Computed values

crystal  symmetry  case  functional  remark  surface energy [J/m²]
I3 La1  Cmcm  (010)-oriented surface  r2SCAN+rVV10  -  0.12
LaScSi  I4/mmm  (001) surface  r2SCAN  -  0.62
Ca1 O4 Rh2  Pnma  (201)-oriented surface  r2SCAN+rVV10  -  2.15
Fe11 Ru5  P4/mmm  (001)-oriented surface  r2SCAN  -  2.74
La4 Pt4 Sr1  I4/m  (310)-oriented surface  r2SCAN  -  0.67
Al1 Bi8 Lu7 O32  C2  (11-1)-oriented surface  r2SCAN  may be polar  0.95
Cu1 Er4 S3  Cmmm  (201)-oriented surface  r2SCAN  -  0.83
Cu1 P1 Sn1 Te1  R3m  (11-26)-oriented surface  r2SCAN+rVV10  -  0.61
Nb1 O3 Sr1  Pnma  (100)-oriented surface  r2SCAN  -  1.46
Zr2MnFe3  P63/mmc  (10-11) surface  r2SCAN  -  2.31
In3 O6 Sn1  R-3  (11-20)-oriented surface  r2SCAN  -  0.58
Y2Ir2Ge  Immm  (112) surface  r2SCAN  -  1.26
Bi1 Br48 Sb15  Cm  (10-1)-oriented surface  r2SCAN+rVV10  -  0.21
As4 Au2 Sr1  Fddd  (013)-oriented surface  r2SCAN  -  0.52
Rb1 S4 Tl1  P4/nbm  (102)-oriented surface  r2SCAN+rVV10  perhaps lowered by a distortion  0.34
Er3 Ga8 Rh3  Immm  (011)-oriented surface  r2SCAN  -  1.39
Au2SnSe3  Cc  (110) surface  r2SCAN+rVV10  perhaps lowered by a distortion  0.38
Ga3 La1 Ru1  Pm-3m  (110)-oriented surface  r2SCAN+rVV10  -  1.52
karrooite (MgTi₂O₅)  -  (110)-oriented surface  r2SCAN+rVV10  -  1.04
Se2 Te1 Y2  Pnma  (100)-oriented surface  r2SCAN+rVV10  -  0.62
bixbyite Ga₂O₃  -  (111)-oriented surface  r2SCAN  -  0.96
As2 Sr1 Zn2  Pnma  (011)-oriented surface  r2SCAN  -  0.67
Ca1 Hg2  P6/mmm  (0001)-oriented surface  r2SCAN+rVV10  -  0.83
Al4 Ir1 Si2 Sr1  P4/mmm  (001)-oriented surface  r2SCAN  -  0.97
B1 Hf3 N3 Zr1  Pm-3m  (100)-oriented surface  r2SCAN  -  1.68
RaNb2O6  P21/c  (001) surface, another cut  r2SCAN  -  1.25
PdH₆C₄O₄  P2₁/m  (10-1)-oriented surface  r2SCAN+rVV10  -  0.13
B1 Lu1 Si1  P-6m2  (10-12)-oriented surface  r2SCAN  -  1.80
Cu16 Ra1 Se32 Si8 Sr7  I222  (001)-oriented surface  r2SCAN  -  0.32
Ca3 Ga3 Si2  Cmcm  (021)-oriented surface  r2SCAN  -  0.84
NaYIrO4  Amm2  (011) surface  r2SCAN  -  1.12
Br5 Mn1 Rb3  I4/mcm  (211)-oriented surface  r2SCAN  perhaps lowered by a distortion  0.17